Calculated properties

With transition-state theory on r2SCAN+rVV10, we obtain for the reaction Ir(MeCp)(chd) → C12H14Ir* + H* (by C-H scission; Ir(MeCp)(chd) = (1,3-cyclohexadiene)(methylcyclopentadienyl)iridium) at a full inhibitor layer of aniline (bound by aniline → C6H6N* + ½ H2; 5.4 per nm²) on bare (111) face of copper (1.48 nm² cell, gas at 10 Pa) (remark: not checked against measurements; a surface atom is drawn up, over an unknown barrier; from a constrained structure, not a true saddle; the final products' energy is unknown; with estimated vibrations) a log10 of the net rate per site in s⁻¹, ignoring competing reactions (150 °C) of -29.7, a log10 of the net rate per site in s⁻¹, ignoring competing reactions (250 °C) of -24.3 and a log10 of the net rate per site in s⁻¹, ignoring competing reactions (350 °C) of -20.5.
With transition-state theory on ωB97M-V//r2SCAN+rVV10, we obtain for the reaction CoCp(CO)2 → Co(C5H5)(CO)* + CO (CoCp(CO)2 = dicarbonyl(cyclopentadienyl)cobalt) at a full inhibitor layer of (dimethylamino)trimethylsilane (bound by SiMe3(NMe2) + H* → SiC3H9* + C2H7N; 2.8 per nm²), less one molecule per cell, on amorphous SiO2 with 4.1 OH per nm² (1.45 nm² cell, gas at 10 Pa) (remark: not checked against measurements; its electronic state is in doubt; no saddle was found; one patch of a glass that a learned potential made; the products lie above the transition state; the slab has a lower form; with estimated vibrations) a log10 of the net rate per site in s⁻¹, ignoring competing reactions (150 °C) of -10.8, a log10 of the net rate per site in s⁻¹, ignoring competing reactions (250 °C) of -8.7 and a log10 of the net rate per site in s⁻¹, ignoring competing reactions (350 °C) of -7.2.
With rev-vdW-DF2//r2SCAN+rVV10, we obtain for the reaction Ge-H* + Ru(tmm)(CO)3 → Ge-Ru(CO)3(tmm·H)* (Ru(tmm)(CO)3 = tricarbonyl(trimethylenemethane)ruthenium) at a full inhibitor layer of (dimethylamino)trimethylsilane (bound by SiMe3(NMe2) + H* → SiC3H9* + C2H7N; 3.3 per nm²) on Si0.5Ge0.5(100) surface in which each Si–Ge dimer has OH on Si and H on Ge, with the OH alternating between the two sides of the row (1.22 nm² cell) (remark: not checked against measurements; a structure isn't fully relaxed; from a constrained structure, not a true saddle; one random arrangement of the alloy) a transition-state energy (relative to the separated reactants) of 4.29 eV, an activation barrier (from the adsorbed state) of 4.70 eV and a shift of the transition-state energy by the inhibitor (inhibited less uninhibited surface, each at its best site) of 3.26 eV.
With transition-state theory on optB88-vdW//r2SCAN+rVV10, we obtain for the reaction Mo(MeCp)(CO)(NO)* + H2 → MoH(MeCp)(CO)(NO)* + H* (with that H on an atom that held the fragment, with further changes of bonds) on amorphous MoO3 with 4.1 OH per nm² (a model of molybdenum's native oxide), carrying the product of Mo(MeCp)(CO)2(NO) → Mo(MeCp)(CO)(NO)* + CO (1.46 nm² cell, gas at 10 Pa) (remark: not checked against measurements; a spin crossing wasn't calculated; one patch of a glass that a learned potential made; other bonds change too; the precursor's own reaction is doubtful) a log10 of the reverse rate constant in s⁻¹ (250 °C) of 3.8.
Calculations on the reaction [C2H5O]* + MoF6 → F* + [C2H5O]MoF5 at a full inhibitor layer of ethanol (bound by EtOH → C2H5O* + ½ H2; 6.7 per nm²) on bare W(110) (1.48 nm² cell) with r2SCAN+rVV10 yield a reacting Mo-O distance at the transition state of 2.67 Å, a reacting Mo-F distance at the transition state of 2.74 Å and a reacting F-W distance at the transition state of 2.95 Å.
With transition-state theory on HSE06-D3(BJ)//r2SCAN+rVV10, we obtain for Mo(CO)6 adsorbed on a full inhibitor layer of octylphosphonic acid (bound by OctPO3H2 → OctPO3H2*; 4.5 per nm²) on OH-terminated amorphous Al2O3 (7.2 OH nm⁻²) (1.11 nm² cell) (remark: not checked against measurements; one patch of a glass that a learned potential made; the reference layer relaxed to a lower form; the slab has a lower form; with estimated vibrations) a Arrhenius activation energy of molecular desorption (250 °C) of 0.43 eV, a log10 of the rate constant of molecular desorption in s⁻¹ (150 °C) of 11.3, a log10 of the rate constant of molecular desorption in s⁻¹ (250 °C) of 12.3 and a log10 of the rate constant of molecular desorption in s⁻¹ (350 °C) of 13.0.
Calculations on the reaction Si-H* + MoCl5 → Si-Cl* + MoHCl4 on (0001)-oriented 4H-SiC whose topmost Si atoms each carry one chemisorbed H (0.98 nm² cell, gas at 10 Pa) with transition-state theory on rev-vdW-DF2//r2SCAN+rVV10 (remark: this method missed its lab check on sticking probabilities; on the hexagonally stacked one of this polytype's two terraces) yield a Arrhenius activation energy of the reaction from the adsorbed state (250 °C) of 1.35 eV, a log10 of the rate constant of the reaction from the adsorbed state in s⁻¹ (250 °C) of -1.1, a log10 of the reverse rate constant in s⁻¹ (250 °C) of -3.6 and a log10 of the reaction probability per collision (250 °C) of -15.4.
Calculations on the reaction N-H* + Ru(EtCp)(dmpd) → N-Ru(dmpd)* + EtCpH (Ru(EtCp)(dmpd) = (2,4-dimethylpentadienyl)(ethylcyclopentadienyl)ruthenium) at a full inhibitor layer of acetic acid (bound by AcOH + NH2* → C2H3O2* + NH3; 4.3 per nm²), less one molecule per cell, on a-Si3N4 with 4.3 NH2/nm² and 4.3 NH/nm² (1.16 nm² cell, gas at 10 Pa) with transition-state theory on optB88-vdW//r2SCAN+rVV10 (remark: not checked against measurements; a spectator ligand has slipped on or left its metal; its edge-sharing tetrahedra may be unusually reactive; one patch of a glass that a learned potential made; the slab has a lower form; with estimated vibrations) yield a log10 of the reverse rate constant in s⁻¹ (250 °C) of 9.3.
With transition-state theory on rev-vdW-DF2//r2SCAN+rVV10 (no better than guessing on published processes), we obtain for the initial uptake of bis(cyclopentadienyl)ruthenium with no inhibitor on bare Ru(0001) versus dried amorphous SiO2, with strained, exposed Si and 1.4 free OH per nm² (precursor at 10 Pa) (remark: this method missed its lab check on sticking probabilities; first steps on ideal surfaces, not a film's selectivity; one patch of a glass that a learned potential made; the limits are for a further step that takes 1 s or no time; the slab has a lower form; this approach missed its lab check on selectivity; uptake on Ru(0001) may be too high) a lower limit of log10 of the uptake rate on Ru(0001) over that on dried SiO2 (150 °C) of 9.9, a lower limit of log10 of the uptake rate on Ru(0001) over that on dried SiO2 (250 °C) of 8.8, a lower limit of log10 of the uptake rate on Ru(0001) over that on dried SiO2 (350 °C) of 8.1, a upper limit of log10 of the uptake rate on Ru(0001) over that on dried SiO2 (150 °C) of 19.5, a upper limit of log10 of the uptake rate on Ru(0001) over that on dried SiO2 (250 °C) of 17.7 and a upper limit of log10 of the uptake rate on Ru(0001) over that on dried SiO2 (350 °C) of 14.7.
Calculations on the reaction MoO2(acac)* + H2 → MoHO2* + Hacac on amorphous TiO2 at 4.1 OH·nm⁻² bearing the O-MoO2(acac)* species left when MoO2(acac)2 reacts with O-H* and gives off Hacac (1.46 nm² cell) with optB88-vdW//r2SCAN+rVV10 (remark: not checked against measurements; one patch of a glass that a learned potential made; the precursor's own reaction is doubtful) yield a reaction energy (from the separated reactants to the adsorbed products) of 0.72 eV, a reaction energy (from the separated reactants to the separated products) of 2.16 eV and a desorption energy of the gaseous product of 1.44 eV.
With transition-state theory on rev-vdW-DF2//r2SCAN+rVV10, we obtain for the reaction MoCl5 → MoCl5* (between the inhibitors) at a full inhibitor layer of ethanol (bound by EtOH → C2H5O* + ½ H2; 5.4 per nm²) on bare Co(0001) (1.47 nm² cell, gas at 10 Pa) (remark: not checked against measurements; from a constrained structure, not a true saddle; the inhibitors move aside, over an unknown barrier; the top may be a constrained point on the way into the layer; with estimated vibrations) a log10 of the reverse rate constant in s⁻¹ (400 °C) of 11.1.
With RPBE//r2SCAN+rVV10, we obtain for the reaction Ru(cymene)(chd) → C16H21Ru* + H* (by C-H scission; Ru(cymene)(chd) = (1,3-cyclohexadiene)(p-cymene)ruthenium) on bare (111) face of platinum (1.07 nm² cell) (remark: not checked against measurements; its electronic state is in doubt) a reaction energy (from the separated reactants to the adsorbed products) of 1.32 eV.
Calculations on RuO4 adsorbed on a full inhibitor layer of HCOOH (bound by HCOOH → CHO2* + ½ H2; 7.6 per nm²) on bare (0001) face of ruthenium (1.57 nm² cell, gas at 10 Pa) with transition-state theory on optB88-vdW//r2SCAN+rVV10 (remark: not checked against measurements; with estimated vibrations) yield a log10 of the equilibrium fractional coverage by the intact molecule, ignoring reactions (250 °C) of -1.8.
Calculations on tetrakis(dimethylamido)hafnium adsorbed on bare cubic TaN(100), distorted (1.54 nm² cell, gas at 10 Pa) with transition-state theory on rev-vdW-DF2//r2SCAN+rVV10 (remark: not checked against measurements; a structure isn't fully relaxed; includes a rearrangement of the surface; its electronic state is in doubt; the ideal slab's distortion is peculiar to this cell) yield a log10 of the equilibrium fractional coverage by the intact molecule, ignoring reactions (250 °C) of 0.0.
Calculations on tricarbonyl(1,3-cyclohexadiene)ruthenium adsorbed on a full inhibitor layer of trimethoxy(propyl)silane (bound by Si(nPr)(OMe)3 → SiC5H13O2* + CH3O*; 1.7 per nm²), less one molecule per cell, on bare TiN(100) (1.78 nm² cell) with transition-state theory on rev-vdW-DF2//r2SCAN+rVV10 (remark: not checked against measurements; with estimated vibrations) yield a log10 of the rate constant of molecular desorption in s⁻¹ (150 °C) of 11.9.
Calculations on (cyclopentadienyl)indium adsorbed on OH-terminated amorphous HfO2 (6.7 OH nm⁻²) (1.19 nm² cell) with transition-state theory on rev-vdW-DF2//r2SCAN+rVV10 (remark: not checked against measurements; one patch of a glass that a learned potential made) yield a Arrhenius activation energy of molecular desorption (250 °C) of 0.60 eV, a log10 of the rate constant of molecular desorption in s⁻¹ (150 °C) of 8.7, a log10 of the rate constant of molecular desorption in s⁻¹ (250 °C) of 10.1, a log10 of the rate constant of molecular desorption in s⁻¹ (350 °C) of 11.0 and a log10 of the rate constant of molecular desorption in s⁻¹ (450 °C) of 11.6.
Calculations on the reaction O-H* + Mo(cht)(CO)3 → O-Mo(CO)3(cht·H)* (Mo(cht)(CO)3 = tricarbonyl(cycloheptatriene)molybdenum) on OH-covered wurtzite CoO(0001) (5.7 bridging OH/nm²) as a model for the native oxide on Co (1.40 nm² cell) with rev-vdW-DF2//r2SCAN+rVV10 (remark: not checked against measurements; this method nearly closes the oxide's gap) yield a reaction energy (from the separated reactants to the adsorbed products) of -0.43 eV.
With r2SCAN+rVV10, we obtain for tetrakis(dimethylamido)molybdenum adsorbed on native-oxide model for ruthenium consisting of a disordered RuO2 layer on Ru(0001) with 3.8 OH per square nanometre (1.57 nm² cell) (remark: includes a change of the surface's moments; includes a rearrangement of the surface; one patch of a glass that a learned potential made) a change in the cell's dipole moment on adsorption (positive if its positive end points outward) of 1.44 e Å, a change in work function on adsorption of -1.65 eV, a zero-point correction to the adsorption energy of 0.16 eV and a harmonic entropy of adsorption (250 °C, 1 bar) of -265 J/(mol K).
With optB88-vdW//r2SCAN+rVV10, we obtain for the reaction Ru(tmm)(CO)3 → Ru(tmm)(CO)2* + CO (Ru(tmm)(CO)3 = tricarbonyl(trimethylenemethane)ruthenium) at a full inhibitor layer of aniline (bound by aniline + OH* → C6H6N* + H2O; 4.3 per nm²), less one molecule per cell, on OH-terminated amorphous InGaZnO4 (6.9 OH nm⁻²) (1.16 nm² cell) (remark: not checked against measurements; a higher saddle may lie on the way; one patch of a glass that a learned potential made; the slab has a lower form) a transition-state energy (relative to the separated reactants) of 2.08 eV, an activation barrier (from the adsorbed state) of 2.98 eV and a shift of the transition-state energy by the inhibitor (inhibited less uninhibited surface, each at its best site) of 1.52 eV.
Calculations on bis(acetylacetonato)dioxomolybdenum adsorbed on Si(100)-(2×1):H with one H per dimer atom (2.36 nm² cell) with r2SCAN+rVV10 yield a shortest distance from the molecule's O to the surface's Si of 3.19 Å.
Calculations on the reaction [C6H5N]H* + Ru(EtCp)2 → [C6H5N]Ru(EtCp)* + EtCpH (Ru(EtCp)2 = bis(ethylcyclopentadienyl)ruthenium) at a full inhibitor layer of aniline (bound by aniline → C6H6N* + ½ H2; 3.9 per nm²), less one molecule per cell, on (110)-oriented Mo with a (2×1) superstructure of O in threefold hollows (one O per two surface Mo atoms) (1.82 nm² cell, gas at 10 Pa) with transition-state theory on optB88-vdW//r2SCAN+rVV10 (remark: not checked against measurements; from a constrained structure, not a true saddle; with estimated vibrations) yield a log10 of the rate constant of the reaction from the adsorbed state in s⁻¹ (250 °C) of -29.8.
With transition-state theory on rev-vdW-DF2//r2SCAN+rVV10, we obtain for the reaction [C2H3O2]* + MoCl5 → Cl* + [C2H3O2]MoCl4 at a full inhibitor layer of acetic acid (bound by AcOH + OH* → C2H3O2* + H2O; 3.4 per nm²), less one molecule per cell, on amorphous WO3 with 4.1 OH per nm² (a model of tungsten's native oxide) (1.46 nm² cell, gas at 10 Pa) (remark: not checked against measurements; from a constrained structure, not a true saddle; one patch of a glass that a learned potential made; with estimated vibrations) a Arrhenius activation energy of the reaction from the adsorbed state (400 °C) of 1.31 eV, a log10 of the rate constant of the reaction from the adsorbed state in s⁻¹ (400 °C) of 3.4, a log10 of the reverse rate constant in s⁻¹ (400 °C) of 5.9 and a log10 of the reaction probability per collision (400 °C) of -7.5.
With optB88-vdW//r2SCAN+rVV10, we obtain for the reaction C4H9S* → C4H8 + SH* at a full inhibitor layer of butanethiol (bound by BuSH → C4H9S* + ½ H2; 7.0 per nm²) on bare (111) face of rhodium (0.99 nm² cell) (remark: r2SCAN+rVV10 missed its lab check on layers' densities and losses; a higher saddle may lie on the way; a lower path may exist; its electronic state is in doubt; r2SCAN+rVV10's magnetism here may be an artefact) an activation barrier of 2.32 eV.
Calculations on the reaction SiMe3(NMe2) → C5H14NSi* + H* (by C-H scission; SiMe3(NMe2) = (dimethylamino)trimethylsilane) on bare Ta(110) (1.23 nm² cell) with optB88-vdW//r2SCAN+rVV10 (remark: not checked against measurements) yield a reaction energy (from the separated reactants to the adsorbed products, with the surface annealed) of -2.31 eV.
With transition-state theory on optB88-vdW//r2SCAN+rVV10 (no better than guessing on published processes), we obtain for the initial uptake of tricarbonyl(trimethylenemethane)ruthenium with no inhibitor on bare tetragonal W2N(001), of the β-Mo2N type versus amorphous SiO2 with 4.1 OH per nm² (precursor at 10 Pa) (remark: r2SCAN+rVV10 missed its lab check on sticking probabilities; first steps on ideal surfaces, not a film's selectivity; one patch of a glass that a learned potential made; the reference surface relaxed to a lower form; the slab has a lower form; this approach missed its lab check on selectivity; uptake on W2N(001) may be too high) a log10 of the uptake rate on W2N(001) over that on SiO2 (150 °C) of 4.6.
With rev-vdW-DF2//r2SCAN+rVV10, we obtain for the reaction Ru(tmm)(CO)3 → Ru(tmm)(CO)2* + CO* (Ru(tmm)(CO)3 = tricarbonyl(trimethylenemethane)ruthenium) at a full inhibitor layer of (dimethylamino)trimethylsilane (bound by SiMe3(NMe2) → SiC5H14N* + H*; 2.7 per nm²) on bare CoSi2(111), ending in a Si-Co-Si trilayer (1.10 nm² cell) (remark: not checked against measurements; a higher saddle may lie on the way; a spectator ligand has slipped on or left its metal; from a constrained structure, not a true saddle; the top may be a constrained point on the way into the layer) a transition-state energy (relative to the separated reactants) of 1.90 eV, an activation barrier (from the adsorbed state) of 2.33 eV and a shift of the transition-state energy by the inhibitor (inhibited less uninhibited surface, each at its best site) of 3.38 eV.
Calculations on tricarbonyl(trimethylenemethane)ruthenium adsorbed on rutile SnO2(110), hydroxylated (terminal OH: 4.7 nm⁻², bridging OH: 4.7 nm⁻²) (1.29 nm² cell, gas at 10 Pa) with transition-state theory on HSE06-D3(BJ)//r2SCAN+rVV10 (remark: not checked against measurements; sensitive to the slab's thickness) yield a log10 of the equilibrium fractional coverage by the intact molecule, ignoring reactions (250 °C) of -8.0.
Calculations on the reaction Mo(cht)(CO)2* + H2 → Mo(cht)(CO)2(H2) (which leaves the surface) on AlN(0001), with NH2 on three in four of the top Al atoms and NH3 on the rest, carrying the product of Mo(cht)(CO)3 → Mo(cht)(CO)2* + CO (1.00 nm² cell, gas at 10 Pa) with transition-state theory on optB88-vdW//r2SCAN+rVV10 (remark: not checked against measurements; a higher saddle may lie on the way; an unconfirmed saddle; the polar slab has an unscreened field) yield a log10 of the net rate per site in s⁻¹, ignoring competing reactions (150 °C) of -3.2, a log10 of the net rate per site in s⁻¹, ignoring competing reactions (250 °C) of -1.8, a log10 of the net rate per site in s⁻¹, ignoring competing reactions (350 °C) of -0.8 and a log10 of the net rate per site in s⁻¹, ignoring competing reactions (450 °C) of -0.1.